Li8SSb2 in Immm, No. 71 was studied in HSE06, where its computed direct gap E_g^dir equals 1.19 eV, its computed band gap with SOC equals 1.10 eV and its computed smallest direct gap including spin–orbit coupling (SOC) equals 1.15 eV.